r²SCAN predicts that vacancy-mediated diffusion of substitutional Cl paired with a vacancy on the Al sublattice along the Σ3 (111)[1-10] symmetric tilt boundary of CsCl-type IrAl (remark: not checked against measurements) has a segregation energy from the same defect in bulk IrAl (negative if bound) of -0.14 eV.